DFT results

a-InGaZnO$_{4}$ (cooling rate 3 K/ps), O atom (bonded to 1 In, 1 Ga and 1 Zn; 2.99 Å from the defect) at an O vacancy holding one H (charge +1; as H on metal; the missing O was bonded to 2 In and 1 Ga; nearest metals Ga at 1.8 Å, In at 2.0 Å, In at 2.4 Å, Zn at 3.2 Å and Zn at 3.3 Å) by LAK on r2SCAN geometries (remark: such values missed their lab check; a learned potential made the glass) → ¹⁷O quadrupole coupling constant (C_Q) 5.52 MHz
bare Mo(110), reaction Hhfac → C5HF6O2* + H* (by C-H scission; Hhfac = hexafluoroacetylacetone (enol)), 1.12 nm² cell by optB88-vdW//r2SCAN+rVV10 (remark: r2SCAN+rVV10 missed its lab check on barriers) → activation energy from the adsorbed state 0.71 eV, transition-state energy relative to the separated reactants -2.49 eV
amorphous-phase Y$_{2}$O$_{3}$, reaction Y-O + HF → Y-F + H-O of one molecule with one Y-O bond, at one 3.91 Å bond picked for a low transition state, with the attacked Y bonded to 5 O, and the leaving O to 3 Y at angles of 81°, 89° and 136° to the bond, in the product by r2SCAN+rVV10 (remark: a learned potential made the glass; other bonds change too; the molecule falls apart with no barrier; the attacked bond doesn't fully break) → QTAIM charge of the attacked Y center 2.17 e, net Bader charge on the departing O -1.45 e, q$_{Bader}$(F of the molecule) -0.84 e, q$_{Bader}$(transferred H) 0.67 e
α-cristobalite SiO$_{2}$ (101) with silanol number α$_{OH}$ = 4.9 nm⁻² (single silanols), Br atom (bonded to Zr; one of 4 alike) of intact adsorbed ZrBr4, surface coverage 0.61 nm⁻² by PBEsol ΔSCF on r2SCAN+rVV10 geometries (remark: not checked against measurements) → Br 3d5/2 CLS vs. Zr-bonded Br in gas-phase ZrBr$_{4}$ -1.44 eV